Relaxed structures from a DFT study of interstitial Cu at the In core of the 30° Shockley partial in InP (F-43m)

They can include metastable forms and reference structures, such as a clean host or a free molecule. Learned potentials proposed many of the starting structures, and made any amorphous part.

The defect in the perfect supercell (CuIn288P288, charge -1), relaxed in r2SCAN:
577
Lattice="21.7031 -20.4618 0 21.7031 20.4618 0 0 0 16.707" pbc="T T T"
P 21.695 -17.906 -0.001
In 24.109 -17.053 -0.001
P 16.875 -14.49 -0.001
P 24.107 -14.496 -0.001
In 19.287 -13.638 -0.001
In 26.518 -13.644 -0.001
P 12.052 -11.081 -0.001
P 19.285 -11.082 -0.001
P 26.516 -11.086 -0.001
In 14.463 -10.228 -0.001
In 21.696 -10.23 -0.001
In 28.926 -10.237 -0.001
P 14.463 -7.672 -0.001
P 21.695 -7.673 -0.001
P 28.924 -7.677 -0.001
In 9.642 -6.82 -0.001
In 16.874 -6.819 -0.001
In 24.105 -6.821 -0.001
In 31.329 -6.826 -0.001
Cu 36.166 -5.119 -0.001
P 9.641 -4.263 -0.001
P 16.874 -4.262 -0.001
P 24.106 -4.264 -0.001
P 31.317 -4.269 -0.001
P 38.535 -4.278 -0.002
In 4.82 -3.41 -0.001
In 12.052 -3.41 -0.001
In 19.285 -3.41 -0.001
In 26.514 -3.409 -0.001
In 33.688 -3.363 -0.001
P 4.818 -0.853 -0.001
P 12.052 -0.852 -0.001
P 19.286 -0.853 -0.001
P 26.518 -0.853 -0.001
P 40.981 -0.852 -0.001
P 33.752 -0.826 -0.001
In 7.23 0 -0.001
In 14.463 -0.001 -0.001
In 21.697 -0.001 -0.001
In 28.925 0.004 -0.001
In 36.166 0.015 -0.001
P 7.229 2.558 -0.001
P 14.464 2.558 -0.001
P 21.699 2.556 -0.001
P 28.931 2.56 -0.001
P 36.166 2.566 -0.001
In 9.641 3.409 -0.001
In 16.875 3.408 -0.001
In 24.109 3.409 -0.001
In 31.34 3.416 -0.001
In 38.58 3.418 -0.001
P 9.641 5.969 -0.001
P 16.876 5.968 -0.001
P 24.111 5.966 -0.001
P 31.343 5.971 -0.001
In 12.053 6.818 -0.001
In 19.29 6.813 -0.001
In 26.522 6.82 -0.001
In 33.754 6.825 -0.001
P 12.049 9.385 -0.001
P 19.292 9.374 -0.001
P 26.523 9.377 -0.001
In 14.463 10.214 -0.002
In 21.706 10.225 -0.001
In 28.934 10.231 -0.001
P 21.704 12.784 -0.002
P 28.934 12.788 -0.001
In 16.941 13.594 -0.001
In 24.117 13.64 -0.002
P 24.109 16.197 -0.001
In 19.301 17.057 -0.002
In 21.7 20.461 -0.001
In 20.496 -17.047 2.088
P 20.492 -14.491 2.087
P 27.724 -14.497 2.087
In 15.669 -13.637 2.088
In 22.904 -13.64 2.087
P 15.669 -11.081 2.087
P 22.901 -11.083 2.087
P 30.131 -11.089 2.088
In 10.847 -10.229 2.087
In 18.08 -10.229 2.087
In 25.312 -10.232 2.088
P 10.847 -7.672 2.087
P 18.079 -7.672 2.087
P 25.311 -7.675 2.087
P 32.524 -7.685 2.09
In 34.926 -6.868 2.143
In 13.258 -6.819 2.087
In 20.49 -6.82 2.087
In 27.719 -6.822 2.089
P 6.024 -4.264 2.087
P 13.258 -4.262 2.087
P 20.491 -4.263 2.087
P 27.718 -4.264 2.088
P 34.982 -4.278 2.05
In 8.436 -3.41 2.087
In 15.669 -3.41 2.087
In 22.901 -3.411 2.088
In 30.121 -3.404 2.094
In 37.405 -3.363 2.143
P 1.199 -0.854 2.087
P 8.435 -0.853 2.087
P 15.669 -0.852 2.087
P 22.903 -0.853 2.088
P 30.134 -0.85 2.088
P 37.374 -0.826 2.09
In 3.613 -0.001 2.087
In 10.847 -0.001 2.087
In 18.08 -0.001 2.087
In 25.312 0 2.088
In 32.538 0.013 2.094
In 39.795 0.014 2.093
P 3.611 2.556 2.087
P 10.846 2.558 2.087
P 18.081 2.557 2.087
P 25.315 2.557 2.088
P 32.548 2.565 2.088
P 39.785 2.566 2.088
In 6.023 3.407 2.087
In 13.258 3.408 2.087
In 20.493 3.407 2.087
In 27.725 3.412 2.088
In 34.959 3.418 2.089
P 13.258 5.968 2.087
P 20.494 5.965 2.087
P 27.727 5.968 2.087
P 34.961 5.972 2.087
In 8.431 6.814 2.088
In 15.669 6.818 2.086
In 22.906 6.817 2.087
In 30.138 6.822 2.088
P 15.671 9.385 2.089
P 22.907 9.375 2.088
P 30.139 9.379 2.087
In 10.837 10.215 2.093
In 18.091 10.215 2.09
In 25.32 10.229 2.087
P 18.096 12.777 2.106
P 25.318 12.787 2.087
In 20.51 13.636 2.09
In 27.73 13.641 2.087
P 20.486 16.194 2.089
In 22.906 17.052 2.086
P 21.698 -17.902 4.176
In 24.111 -17.051 4.176
P 16.875 -14.489 4.176
P 24.108 -14.494 4.176
In 19.287 -13.638 4.176
In 26.519 -13.643 4.176
P 12.052 -11.081 4.176
P 19.285 -11.082 4.176
P 26.517 -11.086 4.176
In 14.463 -10.229 4.176
In 21.696 -10.23 4.176
In 28.926 -10.236 4.178
P 14.463 -7.672 4.176
P 21.696 -7.673 4.176
P 28.924 -7.677 4.177
In 9.642 -6.82 4.176
In 16.874 -6.819 4.176
In 24.106 -6.821 4.176
In 31.33 -6.826 4.187
P 9.641 -4.263 4.175
P 16.874 -4.262 4.176
P 24.107 -4.264 4.176
P 31.345 -4.268 4.169
P 38.592 -4.269 4.195
In 4.819 -3.411 4.175
In 12.052 -3.41 4.175
In 19.285 -3.41 4.176
In 26.515 -3.41 4.179
In 33.747 -3.405 4.188
P 4.817 -0.853 4.175
P 12.052 -0.853 4.175
P 19.286 -0.853 4.176
P 26.519 -0.853 4.176
P 33.76 -0.852 4.169
P 40.992 -0.849 4.178
In 0.001 0.004 4.177
In 7.23 -0.001 4.175
In 14.463 -0.001 4.176
In 21.697 -0.002 4.176
In 28.927 0.003 4.179
In 36.167 0.014 4.186
P 7.228 2.556 4.176
P 14.463 2.557 4.175
P 21.698 2.556 4.176
P 28.932 2.559 4.176
P 36.167 2.566 4.177
In 9.64 3.406 4.176
In 16.875 3.408 4.175
In 24.109 3.409 4.176
In 31.341 3.415 4.179
In 38.58 3.417 4.178
P 9.639 5.965 4.176
P 16.875 5.969 4.174
P 24.111 5.966 4.176
P 31.344 5.97 4.176
In 12.05 6.812 4.177
In 19.289 6.813 4.176
In 26.522 6.82 4.176
In 33.755 6.824 4.176
P 12.05 9.373 4.178
P 19.292 9.373 4.179
P 26.523 9.377 4.176
In 14.461 10.215 4.183
In 21.704 10.226 4.176
In 28.934 10.231 4.176
P 14.474 12.777 4.195
P 21.705 12.785 4.179
P 28.934 12.788 4.176
In 16.882 13.636 4.184
In 24.117 13.64 4.176
P 24.108 16.198 4.174
In 19.3 17.058 4.184
In 20.494 -17.048 6.265
P 20.492 -14.492 6.264
P 27.725 -14.495 6.264
In 15.669 -13.637 6.264
In 22.903 -13.64 6.264
P 15.668 -11.081 6.264
P 22.901 -11.083 6.264
P 30.135 -11.087 6.265
In 10.847 -10.229 6.264
In 18.08 -10.229 6.264
In 25.312 -10.232 6.265
P 10.847 -7.672 6.264
P 18.079 -7.672 6.264
P 25.311 -7.674 6.265
P 32.547 -7.678 6.266
In 13.258 -6.819 6.264
In 20.49 -6.82 6.264
In 27.72 -6.822 6.266
In 34.954 -6.826 6.274
P 6.024 -4.263 6.263
P 13.257 -4.262 6.264
P 20.491 -4.262 6.264
P 27.729 -4.264 6.263
P 34.967 -4.268 6.261
In 8.436 -3.411 6.264
In 15.668 -3.41 6.264
In 22.902 -3.411 6.265
In 30.138 -3.41 6.265
In 37.375 -3.403 6.274
P 1.203 -0.852 6.264
P 8.435 -0.853 6.264
P 15.669 -0.853 6.264
P 22.903 -0.854 6.264
P 30.139 -0.854 6.263
P 37.375 -0.849 6.266
In 3.615 0.001 6.264
In 10.847 -0.002 6.264
In 18.08 -0.001 6.264
In 25.313 0 6.265
In 32.548 -0.001 6.265
In 39.788 0.007 6.267
P 3.612 2.558 6.264
P 10.846 2.556 6.264
P 18.081 2.557 6.263
P 25.315 2.557 6.264
P 32.551 2.556 6.263
P 39.785 2.562 6.265
In 6.024 3.409 6.264
In 13.257 3.406 6.264
In 20.492 3.407 6.264
In 27.725 3.411 6.265
In 34.959 3.417 6.266
P 13.258 5.965 6.264
P 20.494 5.965 6.264
P 27.727 5.967 6.264
P 34.96 5.972 6.264
In 8.433 6.816 6.265
In 15.67 6.812 6.265
In 22.906 6.817 6.264
In 30.138 6.822 6.265
P 15.673 9.372 6.267
P 22.907 9.376 6.265
P 30.139 9.378 6.264
In 10.841 10.224 6.267
In 18.084 10.224 6.265
In 25.319 10.229 6.264
P 18.086 12.784 6.267
P 25.319 12.787 6.264
In 20.499 13.639 6.265
In 27.73 13.641 6.264
P 20.499 16.197 6.267
In 22.911 17.053 6.265
P 21.699 -17.903 8.352
In 24.111 -17.051 8.352
P 16.875 -14.491 8.352
P 24.108 -14.494 8.352
In 19.286 -13.639 8.352
In 26.519 -13.643 8.352
P 12.052 -11.081 8.352
P 19.285 -11.082 8.352
P 26.518 -11.085 8.352
In 14.463 -10.228 8.352
In 21.696 -10.23 8.352
In 28.928 -10.234 8.352
P 14.463 -7.672 8.352
P 21.695 -7.673 8.352
P 28.929 -7.676 8.352
In 9.642 -6.82 8.352
In 16.874 -6.819 8.352
In 24.105 -6.821 8.352
In 31.336 -6.823 8.352
P 9.64 -4.263 8.352
P 16.874 -4.262 8.352
P 24.111 -4.263 8.352
P 31.345 -4.266 8.353
P 38.584 -4.265 8.352
In 4.822 -3.41 8.352
In 12.052 -3.411 8.352
In 19.285 -3.41 8.352
In 26.521 -3.411 8.352
In 33.753 -3.409 8.352
P 4.819 -0.853 8.352
P 12.052 -0.853 8.352
P 19.285 -0.852 8.352
P 26.522 -0.854 8.353
P 33.758 -0.854 8.353
P 40.993 -0.851 8.352
In 0 0.003 8.352
In 7.231 -0.001 8.352
In 14.463 -0.002 8.352
In 21.697 -0.002 8.352
In 28.931 0 8.353
In 36.166 0.007 8.352
P 7.229 2.557 8.352
P 14.463 2.556 8.352
P 21.698 2.556 8.352
P 28.933 2.556 8.352
P 36.167 2.562 8.352
In 9.64 3.407 8.352
In 16.875 3.405 8.352
In 24.109 3.409 8.352
In 31.344 3.409 8.353
In 38.579 3.416 8.352
P 9.639 5.965 8.352
P 16.877 5.964 8.352
P 24.111 5.966 8.352
P 31.345 5.966 8.352
In 12.05 6.814 8.352
In 19.288 6.815 8.352
In 26.522 6.82 8.352
In 33.754 6.824 8.352
P 12.051 9.374 8.352
P 19.29 9.375 8.352
P 26.523 9.377 8.352
In 14.462 10.222 8.352
In 21.702 10.227 8.352
In 28.934 10.231 8.352
P 14.467 12.783 8.352
P 21.702 12.786 8.352
P 28.934 12.789 8.352
In 16.878 13.639 8.352
In 24.115 13.64 8.352
P 24.113 16.198 8.352
In 19.293 17.055 8.352
In 20.494 -17.048 10.44
P 20.491 -14.492 10.441
P 27.725 -14.495 10.441
In 15.669 -13.637 10.44
In 22.903 -13.64 10.441
P 15.668 -11.081 10.441
P 22.901 -11.083 10.441
P 30.135 -11.087 10.44
In 10.847 -10.229 10.441
In 18.08 -10.229 10.441
In 25.312 -10.232 10.44
P 10.847 -7.672 10.441
P 18.079 -7.672 10.441
P 25.311 -7.674 10.44
P 32.547 -7.678 10.439
In 13.258 -6.819 10.441
In 20.49 -6.82 10.441
In 27.72 -6.822 10.439
In 34.954 -6.827 10.43
P 6.024 -4.263 10.442
P 13.257 -4.262 10.441
P 20.491 -4.263 10.44
P 27.728 -4.264 10.442
P 34.968 -4.268 10.443
In 8.436 -3.411 10.441
In 15.668 -3.41 10.441
In 22.902 -3.411 10.44
In 30.138 -3.41 10.441
In 37.375 -3.403 10.43
P 1.203 -0.852 10.44
P 8.435 -0.853 10.441
P 15.669 -0.853 10.441
P 22.903 -0.853 10.441
P 30.139 -0.854 10.442
P 37.375 -0.849 10.439
In 3.615 0.001 10.441
In 10.846 -0.002 10.441
In 18.08 -0.001 10.441
In 25.313 0 10.44
In 32.548 -0.001 10.441
In 39.788 0.007 10.438
P 3.612 2.558 10.441
P 10.846 2.556 10.441
P 18.081 2.557 10.442
P 25.315 2.557 10.44
P 32.551 2.556 10.442
P 39.785 2.561 10.44
In 6.024 3.409 10.441
In 13.257 3.406 10.441
In 20.492 3.407 10.44
In 27.725 3.411 10.44
In 34.959 3.417 10.439
P 13.258 5.965 10.44
P 20.494 5.965 10.44
P 27.728 5.967 10.44
P 34.96 5.972 10.44
In 8.433 6.816 10.44
In 15.67 6.812 10.44
In 22.906 6.817 10.44
In 30.138 6.822 10.44
P 15.673 9.372 10.437
P 22.907 9.376 10.44
P 30.139 9.379 10.44
In 10.841 10.223 10.438
In 18.084 10.224 10.439
In 25.319 10.229 10.44
P 18.086 12.784 10.437
P 25.319 12.787 10.44
In 20.499 13.639 10.439
In 27.73 13.641 10.44
P 20.499 16.197 10.437
In 22.911 17.053 10.44
P 21.698 -17.902 12.529
In 24.111 -17.051 12.529
P 16.875 -14.49 12.529
P 24.108 -14.494 12.529
In 19.287 -13.638 12.529
In 26.519 -13.643 12.529
P 12.052 -11.081 12.529
P 19.285 -11.082 12.529
P 26.517 -11.085 12.529
In 14.463 -10.228 12.529
In 21.696 -10.23 12.529
In 28.926 -10.236 12.527
P 14.463 -7.672 12.529
P 21.696 -7.673 12.529
P 28.924 -7.677 12.528
In 9.642 -6.82 12.529
In 16.874 -6.819 12.529
In 24.106 -6.821 12.529
In 31.33 -6.827 12.518
P 9.641 -4.263 12.53
P 16.874 -4.262 12.529
P 24.107 -4.264 12.528
P 31.345 -4.268 12.537
P 38.592 -4.269 12.509
In 4.819 -3.411 12.53
In 12.052 -3.41 12.529
In 19.285 -3.41 12.529
In 26.515 -3.41 12.527
In 33.747 -3.405 12.516
P 4.817 -0.853 12.53
P 12.052 -0.853 12.529
P 19.286 -0.853 12.529
P 26.519 -0.853 12.529
P 33.76 -0.852 12.537
P 40.993 -0.849 12.526
In 0.001 0.004 12.527
In 7.23 -0.001 12.529
In 14.463 -0.001 12.53
In 21.697 -0.001 12.529
In 28.927 0.003 12.527
In 36.167 0.014 12.518
P 7.228 2.556 12.529
P 14.463 2.557 12.53
P 21.698 2.556 12.529
P 28.932 2.559 12.529
P 36.167 2.566 12.528
In 9.64 3.406 12.529
In 16.875 3.408 12.53
In 24.109 3.409 12.529
In 31.341 3.415 12.527
In 38.58 3.417 12.527
P 9.639 5.965 12.529
P 16.875 5.969 12.53
P 24.111 5.966 12.529
P 31.344 5.97 12.528
In 12.05 6.812 12.528
In 19.289 6.813 12.528
In 26.522 6.82 12.528
In 33.755 6.824 12.529
P 12.05 9.373 12.526
P 19.292 9.373 12.525
P 26.523 9.377 12.528
In 14.462 10.214 12.521
In 21.704 10.226 12.528
In 28.934 10.231 12.529
P 14.474 12.776 12.508
P 21.705 12.785 12.525
P 28.934 12.788 12.529
In 16.882 13.636 12.52
In 24.117 13.64 12.528
P 24.108 16.198 12.531
In 19.301 17.058 12.521
In 20.496 -17.047 14.617
P 20.492 -14.491 14.617
P 27.723 -14.497 14.617
In 15.669 -13.637 14.617
In 22.904 -13.64 14.617
P 15.669 -11.081 14.617
P 22.901 -11.083 14.617
P 30.13 -11.089 14.617
In 10.847 -10.229 14.617
In 18.08 -10.229 14.617
In 25.312 -10.232 14.617
P 10.847 -7.672 14.617
P 18.079 -7.672 14.617
P 25.311 -7.675 14.618
P 32.524 -7.685 14.615
In 34.926 -6.868 14.56
In 13.258 -6.819 14.617
In 20.49 -6.82 14.617
In 27.719 -6.822 14.616
P 6.024 -4.263 14.618
P 13.258 -4.262 14.618
P 20.49 -4.263 14.617
P 27.719 -4.265 14.617
In 8.436 -3.41 14.618
In 15.669 -3.41 14.618
In 22.901 -3.411 14.617
In 30.121 -3.404 14.612
In 37.405 -3.363 14.561
P 1.199 -0.854 14.617
P 8.435 -0.853 14.618
P 15.669 -0.852 14.618
P 22.902 -0.853 14.617
P 30.134 -0.85 14.618
P 37.374 -0.826 14.615
In 3.613 -0.001 14.618
In 10.847 -0.001 14.618
In 18.08 -0.001 14.618
In 25.312 0 14.617
In 32.538 0.013 14.612
In 39.795 0.014 14.612
P 3.61 2.556 14.618
P 10.846 2.558 14.618
P 18.081 2.557 14.618
P 25.315 2.557 14.617
P 32.548 2.565 14.617
P 39.785 2.566 14.617
In 6.023 3.407 14.618
In 13.258 3.408 14.618
In 20.493 3.407 14.617
In 27.725 3.412 14.617
In 34.959 3.418 14.616
P 13.258 5.968 14.618
P 20.495 5.965 14.617
P 27.727 5.968 14.617
P 34.961 5.972 14.617
In 8.431 6.814 14.617
In 15.669 6.818 14.619
In 22.907 6.817 14.617
In 30.138 6.822 14.617
P 15.672 9.385 14.615
P 22.908 9.375 14.617
P 30.139 9.379 14.617
In 10.837 10.214 14.612
In 18.091 10.215 14.614
In 25.32 10.229 14.617
P 18.097 12.777 14.598
P 25.318 12.787 14.617
In 20.51 13.636 14.614
In 27.73 13.641 14.617
P 20.486 16.194 14.615
In 22.905 17.052 14.619
P 34.981 -4.278 14.654
P 14.463 12.833 16.705
